DFT results

PBEsol, harmonic run on tetragonal LiN [P4/mbm, No. 127] finished: lowest optical phonon at Γ (negative if imaginary) by PBEsol = 109 cm⁻¹, highest phonon at Γ without the LO shift by PBEsol = 1550 cm⁻¹, lowest phonon among the waves that double the cell (negative if imaginary) by PBEsol = 45 cm⁻¹, most imaginary phonon (negative, or 0 if there is none) by PBEsol = 0 cm⁻¹, top of the phonon spectrum by PBEsol = 1550 cm⁻¹, mean phonon frequency by PBEsol = 453 cm⁻¹